DFT results

- LaHfNO2 (space group I2_12_12_1), N-site P, sublattice concentration 1/6: r2SCAN+D3(BJ)-ATM (remark: doubtful: it includes the strain energy of another functional's geometry) ΔE_sub 2.68 eV
- iron trigallide (FeGa3) (space group P4_2/mnm), Ga-site Ta (2-fold site), sublattice concentration 1/24: r2SCAN (remark: doubtful: it includes the strain energy of another functional's geometry) ΔE_sub 1.56 eV
- W2As3 (space group C2/m), W-site Zn (8-fold site), sublattice concentration 1/12: r2SCAN+SOC (remark: doubtful: it includes the strain energy of another functional's geometry) ΔE_sub 1.38 eV
- Sc2Ti2N3 (space group P-1), P substituting for N (next to 3 Sc and 3 Ti), 1 in 15: PET-OMat-S (machine-learned potential) ΔE_sub 2.92 eV
- Zr2AuGe2 (space group P4/mbm), Ti substituting for Zr, 1 in 12: PET-MAD-S 1.6 (machine-learned potential) ΔE_sub 0.69 eV
- AuIn2 (space group Fm-3m), Mo substituting for Au, 1 in 8: HSE06 (remark: doubtful) ΔE_sub 2.73 eV
- Hf3Zr2Ge3 (space group P6_3/mcm), Zr-site Ta, sublattice concentration 1/8: r2SCAN+SOC (remark: doubtful: it includes the strain energy of another functional's geometry) ΔE_sub 0.56 eV
- AlB2-type magnesium diboride, Mg-site Ta, sublattice concentration 1/18: HSE06 (remark: doubtful: it includes the strain energy of another functional's geometry) ΔE_sub -2.40 eV